Task: estimate the r2SCAN+U result for orthorhombic Cr5O12 (Pbcn, No. 60).
Answer: volume 14.1 Å³/atom